{"compound": "Cd3MnFe4Ga4S16", "space_group": "P-42m", "method": "r2SCAN", "volume per atom [A^3/atom]": 22.1}
{"compound": "CoAl2", "space_group": "Pnma", "method": "r2SCAN", "volume per atom [A^3/atom]": 12.8}